Formula  System  Theory  Remark  Result
c-Si  complex of an Al substitutional and H in an interstitial position, charge 0, Cs symmetry, local vibrational mode: the highest of 2, mainly a stretch of Si-H  RPBE at r2SCAN's lattice  rough, as the stretch pulls hard on its neighbours  harmonic wavenumber for a supercell of 64 lattice sites with single-k-point sampling 2038 cm^-1
amorphous SiO$_{2}$ surface with 4.1 OH groups per nm²  band of the bend of OH bonded to Hf and Si (one mode per cell) at the reacting site after the step O-H* + HfCl4 → O-HfCl3* + HCl, 1.5 nm² surface cell  r2SCAN+rVV10  such values missed their lab check in r2SCAN+rVV10; one small patch, and a learned potential made the glass; the product may have lower forms  harmonic frequency 1206 cm^-1; harmonic wavenumber with deuterium substituted for hydrogen 928 cm^-1